First-principles data

In4BP4As (space group Imm2) by LDA → compression modulus 77 GPa